First-principles data

| formula | symmetry | case | theory | remark | result |
|---|---|---|---|---|---|
| ThNiCu | Pnma | (210) surface | RPBE | relaxed again to a volume 8% larger than its try's | DFT-RPBE adsorption energy E_ads of N -1.41 eV |
| C15 LuRh2 | - | (111)-oriented surface | RPBE | - | DFT-RPBE adsorption energy E_ads of N -0.54 eV; DFT-RPBE adsorption energy E_ads of O -1.68 eV; difference in energy of adsorption (N minus O) at the GGA-RPBE level 1.14 eV |